Computed values

| crystal | symmetry | method | result |
|---|---|---|---|
| K2HfBr4Cl2 | C2/m | r2SCAN+rVV10 | DOS effective mass md* of the conduction band 3.8 m_0; electron effective density of states (Nc) at 300 K 1.9e+20 cm⁻³; E_CB2 − E_CB1 0.15 eV; hole effective mass mh* 1.4 m_0; density-of-states mass md* for holes 2.9 m_0; effective density of states in the valence band at 300 K 1.2e+20 cm⁻³ |
| tetragonal RbSi | I41/acd, #142 | r2SCAN | DOS effective mass md* of the conduction band 1.0 m_0; electron effective density of states (Nc) at 300 K 2.6e+19 cm⁻³; E_CB2 − E_CB1 0.00 eV; hole effective mass mh* 1.6 m_0; density-of-states mass md* for holes 1.3 m_0; effective density of states in the valence band at 300 K 3.9e+19 cm⁻³ |
| tetragonal AgMg2InTe4 | I-42m, #121 | r2SCAN+rVV10 | DOS effective mass md* of the conduction band 0.17 m_0; electron effective density of states (Nc) at 300 K 1.7e+18 cm⁻³; E_CB2 − E_CB1 1.03 eV; hole effective mass mh* 0.77 m_0; density-of-states mass md* for holes 2.5 m_0; effective density of states in the valence band at 300 K 1e+20 cm⁻³ |
| Rb2RhSe2 | Immm | r2SCAN+rVV10 | DOS effective mass md* of the conduction band 2.5 m_0; electron effective density of states (Nc) at 300 K 1e+20 cm⁻³; energy separation to the next conduction band of the same spin 0.11 eV; hole effective mass mh* 2.7 m_0; density-of-states mass md* for holes 6.6 m_0; effective density of states in the valence band at 300 K 4.2e+20 cm⁻³ |
| monoclinic K2MoO2(P2O7) | C2/c, #15 | r2SCAN | DOS effective mass md* of the conduction band 24 m_0; electron effective density of states (Nc) at 300 K 2.9e+21 cm⁻³; E_CB2 − E_CB1 0.00 eV; density-of-states mass md* for holes 20 m_0; effective density of states in the valence band at 300 K 2.2e+21 cm⁻³; energy offset between the first and second valence bands 0.00 eV |
| orthorhombic Rb2NiBr2Cl2 | Cmmm, #65 | r2SCAN+U+rVV10 | DOS effective mass md* of the conduction band 27 m_0; electron effective density of states (Nc) at 300 K 3.5e+21 cm⁻³; energy separation to the next conduction band of the same spin 0.53 eV; hole effective mass mh* 3.4 m_0; density-of-states mass md* for holes 7.0 m_0; effective density of states in the valence band at 300 K 4.6e+20 cm⁻³ |
| AgPtAsS2 | Cmc21 | r2SCAN | DOS effective mass md* of the conduction band 1.0 m_0; electron effective density of states (Nc) at 300 K 2.7e+19 cm⁻³; E_CB2 − E_CB1 0.16 eV; hole effective mass mh* 0.55 m_0; density-of-states mass md* for holes 0.64 m_0; effective density of states in the valence band at 300 K 1.3e+19 cm⁻³ |
| monoclinic Rb2CeSc2S6 | C2/m, #12 | r2SCAN+rVV10 | DOS effective mass md* of the conduction band 35 m_0; electron effective density of states (Nc) at 300 K 5.2e+21 cm⁻³; E_CB2 − E_CB1 0.15 eV; hole effective mass mh* 1.3 m_0; density-of-states mass md* for holes 2.7 m_0; effective density of states in the valence band at 300 K 1.1e+20 cm⁻³ |